Calculated properties

When the NiSi(010) surface step CH2CHNH2(ad) → CHCHNH2(ad) + H(ad) (Ni/Si-terminated, cell edges b < a < c) is calculated with rev-vdW-DF2 (remark: not checked against measurements), the ΔEr (each adsorbed species calculated separately) is 0.60 eV. When a near-interface Si vacancy, HfO2/SiO2 on (001) Si0.75Ge0.25 strained to the Si lattice (Si0.75Ge0.25 side of interface 4 (lower (001) face, against SiO2), 3.1 Å deep, coordinated by 2 Ge + 2 Si) is calculated with r2SCAN (remark: one site in one model; a nearby site is lower; a lower state of another sort isn't counted; not converged with the cell's size; the same calculation in HSE06 missed its lab check), the U_eff (q = 0) is 0.15 eV and the U_eff (q = -1) is 0.43 eV. When interstitial H in amorphous In-Ge oxide (In:Ge = 5:1) (charge -1, as a hydroxyl whose O is bonded to In at 2.21 Å, In at 2.29 Å, In at 2.35 Å, with the next O 2.47 Å from H) is calculated with r2SCAN (remark: a learned potential made the glass; this method's wavenumbers just missed their lab check), the harmonic O–H stretch wavenumber is 3636 1/cm, the O–H bond length is 0.973 angstrom and the net Bader charge of H is 0.58 e. We ran r2SCAN+rVV10 on one Ne atom in Y2Si2O7 glass (static structure, most stable location in one simulation box, center-to-nearest-atom distance in undisturbed glass: 2.5 Å, shortest contact: Ne···O 2.59 Å) (remark: a learned potential made the glass) and found that its highest harmonic eigenfrequency of the guest with the glass immobilised is 200 1/cm, its 2nd largest harmonic wavenumber of the guest species with the host immobilized is 150 1/cm and its ω_harm of the guest (3rd highest mode, fixed host) is 90 1/cm. When the reaction MoO2(acac)2(g) + 2 Si2H6(g) → Mo(s) + 2 CH3C(O)CHCCH2(g) + 4 SiO(g) + 7 H2(g) (acac: acetylacetonate) is calculated with ωB97M(2) with measured sublimation enthalpies (remark: the same calculation in ωB97M-V missed its lab check), the reaction enthalpy at 298 K is 8.12 eV. When InAs (F-43m) at 6.25% N occupancy of the As site (1.1×10²¹ N atoms per cm³) (neutral dopant repeated periodically, cell clamped at the dopant-free r2SCAN+rVV10 lattice, SO coupling ignored) is calculated with HSE06 on r2SCAN geometries (remark: not checked against measurements; the doped cell's gap is inverted; the doped cell is a semimetal), the dopant scattering strength for electrons 1.19 eV from the band edge at scattering vector 1.03 Å⁻¹, as rms matrix element times cell volume is 120 eV Å³. We ran r2SCAN on an O atom (bonded to 1 In, 1 Ga and 2 Zn; 2.99 Å from the defect) at interstitial H (charge -1; as H on metal; nearest metals Ga at 1.6 Å, Zn at 2.7 Å, Ga at 3.1 Å, Ga at 3.2 Å and Zn at 3.3 Å) in amorphous 1:4:1 indium-gallium-zinc oxide (remark: not checked against measurements; a learned potential made the glass; usually not the lowest form at this charge; without the cell's charged background, about 0.2 eV higher per unit of positive charge; with the core hole its sign may differ) and found that its O 1s BE shift (initial state only) vs. mean O BE of the defect-free film is 0.02 eV and its initial-state ΔBE(O 1s) vs. the same atom without the defect is 0.04 eV. We ran HSE06 on a complex of substitutional Mg on the Zr site and substitutional Y on the Zr site in monoclinic ZrO2 (charge 0, spin 1/2, about C1 symmetry, nucleus: Zr with 7 O at 2.06 to 2.32 Å, 2.32 Å from the atom with the most spin) (remark: the isotropic part is numerically unsure by about 3 MHz; the isotropic part lacks core polarization) and found that its ⁹¹Zr isotropic hyperfine coupling constant is 3.83 MHz. We ran r2SCAN on anatase TiO2 (I41/amd) with Cl on 1.56% of the O sites (9.1×10²⁰ cm⁻³) (periodic array of neutral dopants, at the undoped r2SCAN lattice, site symmetry m, no spin-orbit coupling) (remark: not checked against measurements; another form is close in energy, and other methods may prefer it) and found that its doping-induced valence band edge shift (aligned at the host cores) is -0.051 eV, its spectral weight retained by the valence band edge is 91 %, its Cl-projected weight of the valence-band edge is 0.8 %, its ΔEC on doping (host-core aligned) is 0.054 eV, its spectral weight retained by the conduction band edge is 94 % and its proportion of the CBM wavefunction residing on Cl is 0.1 %. We ran r2SCAN + Kubo-Greenwood on PBEsol geometries on Ge randomly substituted for Ta in cubic Ta (Im-3m) (c = 6.0/100 per lattice site, no phonons, direction-averaged) and found that its residual electrical resistivity is 35.4 micro-ohm cm and its residual electrical resistivity normalized by defect concentration is 5.9 μΩ cm per % of sites. We ran RPBE ΔSCF on r2SCAN+rVV10 geometries on a B atom (in BH2; bonded to 2 H, and to N and Ti of the surface) of the adsorbed product of the step BH3 → BH2* + H* on clean (100) surface of TiN (θ = 0.86 nm⁻²) (remark: its lab check passed, but had no case like this; the product may have lower forms) and found that its B 1s core-level binding energy (CLBE, Fermi-level reference, aligned to one measured peak) is 189.23 eV. We ran binary-encounter-Bethe (BEB) theory on Hartree-Fock orbitals with an ωB97M-V threshold on gaseous CoCl2(AsH3) (name: (arsine)dichlorocobalt) (remark: not checked against measurements) and found that its total cross section for ionization by electron impact at 10 eV is 0.00789 Å² and its total cross section for ionization by electron impact at 12 eV is 0.235 Å². We ran DD-PBE0 + transition-state theory with r2SCAN prefactors on Cl interstitial in 5:1:6 (In:Ga:Zn) amorphous In-Ga-Zn oxide (site-averaged) (remark: a learned potential made the glass; not checked against measurements; a lower hop is often missed; one hop doesn't show how mobile it is) and found that its log10 ν for the lowest-barrier Cl move to another site, ν in s⁻¹, q = -1, at 100 °C is -8.4, its log10 ν for the lowest-barrier Cl move to another site, ν in s⁻¹, q = -1, at 250 °C is -2.2 and its log10 ν for the lowest-barrier Cl move to another site, ν in s⁻¹, q = -1, at 400 °C is 1.2. We ran LDA on r2SCAN+rVV10 geometries on an antipolar Pbca HfO2 (010) slab in vacuum (6 cation layers) (2 O replaced with 2 NH per face per 50 Å² surface unit cell, indices based on a 10.0 × 5.2 × 5.0 Å unit cell) (remark: not checked against measurements) and found that its surface energy (mean of both faces, relative to the crystal and free NH3 and H2O at 0 K) is 2.50 J/m2, its E_rel w.r.t. bulk monoclinic P21/c, NH3(g) and H2O(g) at 0 K is 682.3 meV per cation and its ΔE_bulk of the parent phase relative to the m-phase (P21/c) is 28.9 meV per cation. We ran HSE06 on substitutional Cd on the Ti site in tetragonal TiSrO3 (I4/mcm) (spin-polarized, total moment 1 μB at charge state -1 and 0 μB at charge state -2) (remark: one charge is never the lowest (negative U); depends on the cell's size; may include a distortion of the host itself; from an extrapolated curve; such values missed their lab check) and found that its E_rel (q = -1, from the q = -2 geometry) is 1.26 eV and its Huang–Rhys factor in charge state -1, starting from the geometry of charge state -2 is 52. We ran LAK on r2SCAN geometries on a Zn atom (bonded to 4 O; 3.07 Å from the defect) at interstitial H (charge -1; as H on metal; nearest metals Ga at 1.6 Å, Zn at 2.0 Å, Ga at 3.1 Å, Zn at 3.1 Å and Zn at 3.2 Å) in amorphous Ga-Zn oxide (Ga:Zn = 5:1) (remark: such values missed their lab check; a learned potential made the glass; usually not the lowest form at this charge; includes a lasting rearrangement of the glass) and found that its ⁶⁷Zn quadrupole coupling constant (C_Q) is 24.5 MHz. When the reaction AlCH3(g) + H* → AlH(CH3)* (insertion in a surface bond) at a surface N atom on H-covered InN(000-1) (H on three top atoms in four, 1.30 nm² cell) is calculated with r2SCAN+rVV10 (remark: not checked against measurements), the Ea (relative to the adsorbed state) is 1.84 eV, the apparent activation energy (TS relative to the separated reactants) is -0.97 eV and the activation energy of the reverse reaction is 1.98 eV. When a Zn atom (bonded to 4 O; to 5 O without the defect; 3.80 Å from the defect) at an O vacancy with one H 2.4 Å away (charge -1; as H on metal; the missing O was bonded to 2 In, 1 Ga and 1 Zn; the metals nearest to the vacant site are In at 1.7 Å, Ga at 1.9 Å, Zn at 2.3 Å, In at 2.6 Å and Zn at 3.4 Å) in amorphous 1:3:6 indium-gallium-zinc oxide is calculated with HSE06 on r2SCAN geometries (remark: such values missed their lab check; a learned potential made the glass; it may ionize in a larger cell; metals trap two of the electrons, and in HSE06 such forms are almost never as stable as charge +1), the ⁶⁷Zn quadrupole coupling constant (C_Q) is 18.8 MHz. We ran LAK on r2SCAN geometries on an O atom (bonded to 4 In; 2.69 Å from the defect) at an O vacancy holding one H (charge -1; as H on metal; the missing O was bonded to 4 In; nearest metals In at 2.0 Å, In at 2.4 Å, Zn at 2.6 Å, In at 2.8 Å and In at 2.8 Å) in amorphous In-Ga-Zn oxide (In:Ga:Zn = 10:1:1) (remark: such values missed their lab check; a learned potential made the glass; it may ionize in a larger cell; metals trap two of the electrons, and in HSE06 such forms are almost never as stable as charge +1; includes a lasting rearrangement of the glass; the sign means little, as η is near 1) and found that its ¹⁷O QCC (C_Q) is -1.75 MHz. We ran B3LYP-D4/C-PCM on TS1 for aqueous HCl cleavage of the Ta-N bond in TaO(OH)2-NHTaO(OH)2, a cluster for the oxidised Ta nitride surface (3 further explicit waters, etchant at 1 mol/L, its parts already together, a path on which the metal first binds the new group; at this point: Ta-Cl forms) and found that its d(Ta–N) for the bond to the leaving group is 2.146 angstrom, its modulus of the imaginary frequency ωi is 49 1/cm, its incipient Ta–Cl bond length is 3.227 angstrom and its ∠(forming bond, bond to LG) is 98 degrees. When F⁻-induced Ge-Si bond rupture with NH4⁺ present in the GeH3-SiH3 cluster model of SiGe in aqueous media (direct reaction with 1 M pre-associated etchant without forming an adduct, 3 extra explicit solvent waters) is calculated with ωB97M-V/SMD//B3LYP-D4 (remark: this method missed its lab check; in ωB97M-V/SMD it lies below a neighboring minimum, so is no barrier from that side), the ΔG(separated reactants → H-transfer TS3) at 25 °C is 155.7 kJ mol⁻¹. We ran r2SCAN on HSE06 geometries on substitutional N on the O site in zircon-type ZrSiO4 (charge +2, spin 1/2, about C1 symmetry, nucleus: O with 1 N at 1.40 Å, 1 Si at 1.78 Å and 2 Zr at 2.45 to 2.53 Å, 1.4 Å from the atom with the most spin) (remark: a lower, rearranged state exists; in a test radical the isotropic part was over 25% off the all-electron value) and found that its isotropic hyperfine interaction with the oxygen-17 nucleus is -26.2 MHz and its electron–nuclear dipolar coupling constant T for ¹⁷O (A∥ = A_iso + 2T) is -14.5 MHz. When one impact of a neutral 25 eV Xe atom on Si(100)-(2×1), with one H on each dimer atom (incident along the normal, on a line that passes 1.92 Å from Si 1.2 Å below the top and 0.14 Å from Si 2.5 Å below the top, slab at 0 K, at the moment of the greatest force on the projectile) is calculated with PBEsol on r2SCAN geometries (remark: not checked against measurements; one trajectory, not a mean), the potential energy change ΔE_pot from the resting slab and far-off projectile is 7.17 eV. We ran a mean-field microkinetic model on r2SCAN+rVV10//rev-vdW-DF2 (worse than guessing on published processes) on thermal ALD of Cu on Cu(111) using sequential pulses of Cu(acac)2, CH3CH2I and H2 (doses: 10 Pa for 2 s then 100 Pa for 10 s then 100 Pa for 10 s, with 5 s purges, acac: acetylacetonate) (remark: this model missed its lab check; the precursor already loosens a ligand as it lands; the model has no sink for the precursor's carbon, so any that stays limits growth; no sign that the precursor is stable) and found that its maximum deposition temperature within the ALD window, scanned from 50 to 400 °C is 400 °C.